| compound | case | theory | remark | result |
|---|---|---|---|---|
| O<sub>2</sub>/Si<sub>0.5</sub>Ge<sub>0.5</sub>(100) adsorption system, clean p(2×2) substrate with buckled dimers | coverage 0.82 per nm², intact | RPBE-D3//r2SCAN+rVV10 | the same calculation in r2SCAN+rVV10 missed its lab check; one random arrangement of the alloy; at best metastable, as a reacted form is lower in r2SCAN+rVV10 | adsorption energy, defined as E(adsorbate/surface) − E(surface) − E(free adsorbate) -1.81 eV |
| wurtzite GaN containing 8.33 at.% lanthanum relative to total cations | (0001) film at -1% biaxial strain, one quasi-random Ga44La4N48 cell | r2SCAN+rVV10 | - | CN_eff(Ga) 4.0; mean interatomic distance from Ga to its bonded neighbors 1.947 Å; CN_eff(La) 4.0; mean interatomic distance from La to its bonded neighbors 2.314 Å; CN_eff(N) 3.8; mean interatomic distance from N to its bonded neighbors 1.952 Å |